With DD-r2SCAN, we obtain for C on Si's site next to a vacancy of Si in 4H-SiC (P63mc) (on the hexagonal site of Si and the quasi-cubic site of Si, net spin 0 μB at charge 0 and 1 μB at charge -1, in a metastable form at charge -1) (remark: the spin is unsure; may be a broken-symmetry spin state; such values missed their lab check) a relaxation energy (charge 0, from the geometry of charge -1) of 0.37 eV, a Huang Rhys factor (charge 0, from the geometry of charge -1) of 5.7, an effective phonon energy (charge 0, along the 0/-1 configuration coordinate) of 57 meV, a relaxation energy (charge -1, from the geometry of charge 0) of 0.33 eV, a Huang Rhys factor (charge -1, from the geometry of charge 0) of 5.1 and an effective phonon energy (charge -1, along the 0/-1 configuration coordinate) of 54 meV.